First-principles data

Calculations on Hf(NEt2)4 adsorbed on β-Si3N4(0001) with 6.0 F and 6.0 NH per nm² (coverage 0.67 per nm², intact) with RPBE-D3//r2SCAN+rVV10 (remark: not checked against measurements) yield an E_slab+ads − E_slab − E_ads,free of -0.80 eV.
With LAK on r2SCAN geometries, we obtain for a Zn atom (bonded to 4 O; 3.47 Å from the defect) at interstitial H (charge -1; as a hydroxyl; nearest metals Ga at 2.4 Å, Ga at 2.4 Å, Zn at 2.9 Å, Ga at 2.9 Å and Ga at 3.3 Å) in amorphous Ga-Zn oxide (Ga:Zn = 5:1) (remark: such values missed their lab check; a learned potential made the glass; metals trap two of the electrons, and in HSE06 such forms are almost never as stable as charge +1) a ⁶⁷Zn quadrupolar coupling constant C_Q of 23.5 MHz.
Calculations on the etch step H(g) → H (on the site's neighbour Si), with the surface's Ge-Si parted (the first reaction of H• near the Si-Si back bond of (*GeF)(*Si)2SiF) on fluorine-passivated Si0.5Ge0.5(100)-2×1 surface with a single F bonded to every dimer atom (at a site with one Si that starts bonded to Si at 2.35, Ge at 2.40, Ge at 2.40 and Ge at 2.40 Å, 1.22 nm² cell) with r2SCAN+rVV10 (remark: not checked against measurements; one random arrangement of the alloy) yield a ΔE (separated reactants → product) of -1.25 eV.
Calculations on solid Cd(Me)2 (molecular crystal, space group P21/c, 4 formula units per primitive cell) with PBE0-D4//rev-vdW-DF2 (remark: the same calculation in rev-vdW-DF2 missed its lab check on differences between like compounds) yield a vibrationless sublimation energy Δ_subE at 0 K of 53.4 kJ/mol, a heat of sublimation at 298 K of 48.5 kJ/mol and a dispersion component (D4) of the static energy of sublimation of 46.8 kJ/mol.
Calculations on an adatom of Hf on free-standing monolayer 1T-PtSe2 with r2SCAN+rVV10 (remark: the same atoms are lower as another defect; such values missed their lab check) yield a (+/0) donor level above the valence band of 0.11 eV, a (+/0) donor level below the conduction band of 1.46 eV and a defect level ε(+1/0) with respect to the vacuum level of -5.84 eV.
Calculations on an In atom (bonded to 5 O at 2.06 to 2.20 Å) (the higher in coupling of 2 such) in amorphous In-Ga-Zn oxide (In:Ga:Zn = 2:2:1) (defect-free, quenched sample 5) with r²SCAN (remark: such values missed their lab check, which had only other elements; a learned potential made the glass) yield a ¹¹⁵In nuclear quadrupole coupling constant (C_Q) of 164 MHz and a η (EFG) of 0.68.
With r²SCAN, we obtain for oxygen vacancy with incorporated sulfur near the interface between amorphous Al2O3 and the amorphous InGaZn4O7 beneath it (0.2 Å into the amorphous Al2O3 from interface 1) (remark: one site in one model; a nearby site is lower; a lower state of another sort isn't counted; not checked against measurements) a dissociation energy for release of a free S atom, defect charge q = +1 in both initial and final states of 3.52 eV.
Calculations on the aqueous equilibrium [CrF3(H2O)3] ⇌ [CrF3(OH)(H2O)2]⁻ + H⁺ with PBE0-D3(BJ)/SMD//B3LYP-D4 with no outer waters and a literature proton hydration energy (remark: the same calculation in ωB97M-V/SMD missed its lab check; the method's mean absolute error on like measurements is 4.1 log units; a structure keeps a stray imaginary mode) yield a −log₁₀ K_a (T = 25 °C) of 9.2.